First-principles data

Q: What does MACE-MPA-0 (machine-learned potential) give for MoCoP (P-62m)?
A: The compression modulus is 294 GPa.

Task: estimate the r2SCAN result for AgAl (Pnma).
Answer: density of states within about 0.2 eV of the Fermi energy 0.250 states/eV per atom

Q: What does r2SCAN give for the Ru-Sn compound RuSn (Pm-3m)?
A: The lattice constant a is 3.211 Å, the density is 11.02 g/cm^3, the average distance from each atom to its closest neighbor is 2.781 Å and the average distance from Sn to its 8 nearest neighbors is 2.781 Å.

Task: estimate the PBEsol result for S3SeTeZn5 (Cm) (remark: doubtful).
Answer: orientationally averaged electronic relative permittivity ε_r,∞ 7.048 and long-wavelength index of refraction (isotropic average) 2.655

Q: What does rVV10 give for Y2LuF3Br6 (C2/m)?
A: The shear modulus (VRH average) is 16.13 GPa, the VRH Young's modulus is 40.29 GPa, the ω_max(Γ) of the simulation cell is 503.2 cm⁻¹, the mixing energy relative to YFBr2 and LuFBr2 in the Immm structure is 0.096 meV per atom and the Voigt-Reuss-Hill Poisson ratio ν_VRH is 0.248.

Q: What does vdW-DF-cx give for the palladium tin fluoride PdSnF6 (R-3) ((0001) in-plane biaxial strain of +1.5%)?
A: The density of states within about 0.2 eV of the Fermi energy is 0.836 states/eV per atom.

Q: What does r2SCAN+D4 give for the zinc oxide ZnO2 (Pa-3)?
A: The lowest optical-branch frequency at the BZ center (negative for an imaginary mode) is 132.1 cm⁻¹, the orientationally averaged electronic relative permittivity ε_r,∞ is 3.791, the long-wavelength index of refraction (isotropic average) is 1.947 and the refractive index difference n_e − n_o is 0.000.

Task: estimate the r2SCAN result for the tantalum niobium nitride Ta4NbN5 (P-6m2).
Answer: lattice constant a 2.939 Å, unit-cell edge length c 14.42 Å, density 13.65 g/cm^3 and average distance from each atom to its closest neighbor 2.223 Å

Q: What does PBEsol give for the Ru-Pt-Cd compound RuPt2Cd (P4/mmm)?
A: The compression modulus is 223 GPa.

Q: What does PBEsol give for AgGaGe5 (P4/mmm)?
A: The cell volume per atom is 19 Å³ per atom.

Q: What does PBEsol give for Ta2Pb (I4/mmm)?
A: The density of states within about 0.2 eV of the Fermi energy is 0.427 states/eV per atom and the mean magnitude of the group velocity on the Fermi surface is 5.269 10⁵ m/s.

Task: estimate the r2SCAN result for anti-ReO3 Cu3N (-1.5% strain applied along the [111] axis).
Answer: theoretical minimum direct energy gap 0.748 eV
As measured, Cu3N (Pm-3m) has a smallest direct gap of 1.79 eV (direct Tauc gap, N-rich film sputtered in pure N2 at 3.5 Pa, surface oxidised, transmission).